Calculated properties

| formula | system | theory | remark | result |
|---|---|---|---|---|
| 8-formula-unit CaTiO3 perovskite supercell with 1 Na substituted for Ca and 1 F for O | Pm-symmetry configuration, lowest in energy of those found, stress σ = 0 | DD-PBE0 on r2SCAN+rVV10 geometries | not checked against measurements | calculated energy band gap 4.0 eV |
| perovskite-type SrZrO3 with 1 Mg on the Zr sublattice and 1 vacancy on the O sublattice per 8 formula units | most stable of the configurations tested, unstressed, P1 space group | DD-PBE0 on r2SCAN+rVV10 geometries | not checked against measurements | calculated energy band gap 5.0 eV |
| a bilayer of SnSSe (S-Sn-Se from the bottom) on HfSe2 in AbC BcA stacking | sites lettered from the bottom, anions in capitals, strained to a common lattice | HSE06 on r2SCAN+rVV10 geometries | not checked against measurements | calculated energy band gap 0.9 eV |
| bilayer of GaSe-type GaInS2 (S-In-Ga-S from the bottom) on SnSe2 in AbC AccA stacking | stacking listed bottom to top, anions in uppercase, layers strained to a common in-plane lattice constant | optB86b-vdW | not checked against measurements | calculated energy band gap 0.6 eV |
| B1-phase AlN with Be occupying 16.7% and Ge occupying 16.7% of cation sites | zero pressure, one Al32Be8Ge8N48 SQS | HSE06 on r2SCAN+rVV10 geometries | this method missed its lab check | calculated energy band gap (counting any defect levels) 4.0 eV |
| van der Waals heterostructure of monolayer SnSe2 on polar monolayer In2Te3 (α-In2Se3 structure) | 2×2 overlayer on a (√3×√3)R30° polar substrate strained to fit, tetrahedral side up, substrate P↑ (toward SnSe2) | rev-vdW-DF2 with spin-orbit coupling | not checked against measurements; rough, as the gap is nearly or fully closed; a negative gap means that bands overlap | calculated energy band gap 0.0 eV |
| antipolar o-ZrO2 (Pbca) with 6.25% Sr cation substitution compensated by 3.12% vacancies on the O sublattice | coherent with the (001) plane of the polar phase at +2% biaxial strain, in its own most stable orientation, one SQS supercell (Zr30Sr2O62) | LDA | not checked against measurements | calculated energy band gap (counting any defect levels) 3.7 eV |
| HfO2 in the centrosymmetric, antipolar orthorhombic Pbca structure | epitaxial constraint: polar phase (101), biaxial strain +3%, orientation chosen by lowest energy for this phase | r2SCAN | not checked against measurements | calculated energy band gap 4.7 eV |
| Mg-Ti co-doped h-BN-like AlN (8.33% Mg, 8.33% Ti of cation sites), constrained to be planar | pinned to the wurtzite polymorph's (0001) surface mesh, biaxial in-plane strain of +1%, cation disorder from a single Al40Mg4Ti4N48 SQS | PBEsol | the same calculation in HSE06 missed its lab check | calculated energy band gap (counting any defect levels) 1.0 eV |
| HfO2:Y (Pca2₁, 6.25% cation-site substitution, 1.56% of O sites vacant for charge balance) | (111) layer under equibiaxial strain of +3%, one Hf30Y2O63 special quasi-random cell, domain-wall-free polarization reversal through the tetragonal phase | HSE06 on r2SCAN+rVV10 geometries | the tetragonal structure is no minimum here, so the path may pass by others | calculated energy band gap (at the transition state) 5.2 eV |
| rock-salt MgO with 2 Al for Mg and 1 Mg vacancy in 16 formula units | lowest arrangement found, stress-free, space group I4/mmm | LDA | not checked against measurements | calculated energy band gap 5.1 eV |
| antipolar orthorhombic (Pbca) HfO2 with Sc on 12.5% of the cation sites and compensating vacancies on 3.12% of the O sites | clamped to the polar phase's (001) plane at -2% biaxial strain, in its own lowest orientation, one quasi-random Hf28Sc4O62 cell | LDA | not checked against measurements | calculated energy band gap (counting any defect levels) 3.7 eV |
| α-In2Se3-type AlGaS2Se monolayer, atomic planes S/Al/Se/Ga/S from bottom to top | reversed form, fourfold metal above, in the cell of the polar form with fourfold metal below | LDA | not checked against measurements | calculated energy band gap 1.2 eV |
| Si-doped layered hexagonal AlN with charge-compensating cation vacancies (Si on 6.25%, vacancies on 2.08% of cation sites), layers held flat | pinned to the wurtzite polymorph's (0001) surface mesh, biaxial in-plane strain of -2%, cation disorder from a single Al44Si3N48 SQS | HSE06 on r2SCAN+rVV10 geometries | this method missed its lab check | calculated energy band gap (counting any defect levels) 4.7 eV |
| B1-phase AlN with In occupying 4.17% and Gd occupying 4.17% of cation sites | zero pressure, one Al44In2Gd2N48 SQS | HSE06 on r2SCAN+rVV10 geometries | this method missed its lab check; 4f levels left out | calculated energy band gap (counting any defect levels) 4.8 eV |
| polar orthorhombic (Pca21) HfO2 with Sc on 12.5% of the cation sites and W on 6.25% of the cation sites | zero pressure, one Hf26Sc4W2O64 SQS | HSE06 | not checked against measurements | calculated energy band gap (counting any defect levels) 3.9 eV |